First-principles data

| compound | space group | case | theory | remark | result |
|---|---|---|---|---|---|
| half-Heusler VCoSb | - | under an applied pressure of 2.5 GPa | PBEsol | without LO-TO splitting | highest Γ-point phonon frequency 262 cm^-1 |
| monoclinic Cd2Sn2As2BiSb | C2, monoclinic | +2.4% axial strain in the [100] direction | PBE0 | - | theoretical lowest direct band-gap energy E_dir 0.543 eV; strain energy per atom 2.912 meV atom⁻¹; axial stress under uniaxial loading (tensile positive) 1.199 GPa |
| BaSr2SiO5 | Fmmm | - | HSE06 | - | theoretical bandgap energy 4.9 eV |
| orthorhombic V5Pd | Cmmm, orthorhombic | - | PBEsol | - | polycrystalline longitudinal sound velocity 6.419 km/s; shear sound speed (polycrystalline) 3.241 km/s; θ_D from elastic constants 458.4 K |